Simulation summary

Formula & System & Theory & min. d(O–Ni), adsorbate O to surface Ni [Å] & Largest C-O bond length change upon adsorption [Å] \\
\hline
EtOH adsorbed on bare Ni(111) & coverage 1.20 per nm², intact & r2SCAN+rVV10 & 2.10 & 0.027 \\